Simulation summary

- Zr3CN (space group R3c), point defect F_C, substituted fraction x = 1/6: SevenNet-l3i5 (machine-learned potential) substitution energy -1.9 eV
- YLuSc2O6 (space group R3): DFT (LDA) (remark: doubtful: it includes the strain energy of another functional's geometry) energy of formation -3.8 eV/atom
- CoAg (space group P-6m2): WC calculated band gap 0.0 eV
- MgGeSi2O6 (space group R3): MS2 hole mass (harmonic mean over directions) 1.215 m_e